H diffusion along the Σ3 (110) twist grain boundary in bcc Mo was studied in r²SCAN (remark: this method missed its lab check), where its migration barrier of the interstitial H (along [1-12]) equals 0.44 eV and its migration barrier of the interstitial H (along [1-1-1]) equals 0.45 eV.